HSE06 gives Al4Cu2WNb in C222 (C222 order) (remark: doubtful: it includes the strain energy of another functional's geometry) a formation energy of -0.10 eV per atom.
HSE06 gives Al8C2S7O in Cm (+0.75% biaxial strain in the (010) plane) a calculated smallest direct gap of 3.124 eV, an energy relative to the unstrained cell of 0.635 meV/atom and a mean in-plane stress, positive in tension of 0.821 GPa.
AM05 predicts that Si2CGe in Pmc2_1 (-0.5% biaxial strain in the (100) plane) has a density of states within about 0.2 eV of the Fermi level of 0.080 states/eV per atom, an energy relative to the unstrained cell of 0.603 meV/atom and a mean in-plane stress, positive in tension of -1.449 GPa.
HSE06 gives AgScTe2 in I-42d a calculated smallest direct gap of 2.475 eV.